Simulation summary

We ran r2SCAN on ZrIr₃Al₂ in #123 and found that its perceptual lightness L* is 75, its CIELAB a* is -4, its CIELAB b* is -1 and its CIE 1976 a,b chroma is 4.

When Ca₃Au₂Ga₉ in #71 is calculated with r2SCAN, the perceptual lightness L* is 84, the CIELAB a* is 1, the CIELAB b* is -1 and the CIE 1976 a,b chroma is 1.

When KGaF₄ in #63 is calculated with r2SCAN, the hole effective mass along a is 2.8 m₀ and the m_h* (∥ b) is 20 m₀.

When La₁₂Sn₅S₂₈ in #1 is calculated with r2SCAN+rVV10, the electron effective mass for density of states calculations is 4.8 m₀, the effective conduction band density of states (300 K) is 2.6e+20 per cm³, the E_CB2 − E_CB1 is 0.57 eV, the effective mass (holes) is 5.0 m₀, the hole density-of-states effective mass is 3.5 m₀ and the valence-band effective DOS at 300 K is 1.6e+20 per cm³.

When FeN in #59 is calculated with r2SCAN, the electron effective mass for density of states calculations is 3.5 m₀, the effective conduction band density of states (300 K) is 1.7e+20 per cm³, the energy difference from the first conduction band to the next with the same spin is 0.00 eV, the effective mass (holes) is 1.4 m₀, the hole density-of-states effective mass is 2.5 m₀ and the valence-band effective DOS at 300 K is 9.9e+19 per cm³.

We ran r2SCAN+rVV10 on Li₂AgBiI₆ in #146 and found that its V/N is 33.6 Å3/atom.

When YCu₂Sb₂O₄Se₂ in #139 is calculated with r2SCAN+rVV10, the V_zz(Y) is -4.11 ×10²¹ V/m², the asymmetry parameter of the electric field gradient at Y is 0.00, the V_zz(Cu) is 1.62 ×10²¹ V/m², the asymmetry parameter of the electric field gradient at Cu is 0.00, the Cu quadrupolar coupling constant C_Q (absolute value) is 8.63 MHz and the highest zero-field quadrupole resonance frequency of the Cu nuclei is 4.31 MHz.

When Sr6Cu2N in P21/c is calculated with r2SCAN, the V/N is 33.7 Å3/atom.

We ran r2SCAN on NdTa7O19 in P-6c2 and found that its heat of formation is -3.20 eV atom⁻¹.

When Hf₅ZnSn₃ in #193 is calculated with r2SCAN, the V/N is 20.5 Å3/atom.

We ran r2SCAN+rVV10 on BaAg₂GeSe₂S₂ in #5 and found that its m_h* (∥ b) is 0.35 m₀, its hole band mass in a direction inclined at 18° to [001] is 0.36 m₀ and its hole effective mass at 18° from the normal to the bc plane is 0.74 m₀.

When C₁₂H₉Cl₂N₅OZn₂ in #15 is calculated with r2SCAN+rVV10, the number of 3d electrons per zinc atom in filled states is 9.9, the band center ε_3d − E_VBM of occupied Zn states is -4.48 eV, the number of 2p electrons per carbon atom in filled states is 2.7, the band center ε_2p − E_VBM of occupied C states is -4.97 eV, the number of 2p electrons per oxygen atom in filled states is 5.3 and the band center ε_2p − E_VBM of occupied O states is -2.64 eV.